Compound, System, Functional, Remark, 0 K thermochemical limit for the reaction [eV]
gas-phase dissociative electron attachment e⁻ + NHEt → NEt⁻ + H, parent molecule: ethylaminyl radical, CCSD(T)//ωB97X-D3(BJ), not checked against measurements; spin-contaminated, 3.42
gas-phase ion-pair formation e⁻ + Al(EtCp)Me → AlMe⁺ + EtCp⁻ + e⁻, -, PBE0-D3(BJ)//ωB97X-D3(BJ), not checked against measurements, 8.11
electron-induced loss of a singly charged oxygen cation from gas-phase As(O)H leaving neutral AsH and 2 free electrons, -, PBE0-D3(BJ)//ωB97X-D3(BJ), not checked against measurements, 18.24
gas-phase ion-pair formation e⁻ + GaH2(NHMe) → GaH2⁻ + NHMe⁺ (rearranged) + e⁻, -, r²SCAN-D4//ωB97X-D3(BJ), not checked against measurements, 8.57
electron-induced loss of a singly charged bromine cation from gas-phase FeBr2(CO)2 leaving neutral FeBr(CO)2 and 2 free electrons, -, PBE0-D3(BJ)//ωB97X-D3(BJ), not checked against measurements; a ground state's spin is unsure, 14.46
gas-phase dissociative ionization e⁻ + GaH2(SiMe3) → GaH2⁺ + SiMe3 + 2 e⁻, -, B2GP-PLYP-D3(BJ)//ωB97X-D3(BJ), not checked against measurements, 9.92
the gas-phase dissociative electron attachment e⁻ + GeMe2Cl → GeMeCl + CH3⁻, -, CCSD(T)//ωB97X-D3(BJ), not checked against measurements, 1.65
the gas-phase ion-pair formation e⁻ + AsFBr2 → AsBr2⁺ + F⁻ + e⁻, -, PBE0-D3(BJ)//ωB97X-D3(BJ), not checked against measurements, 9.48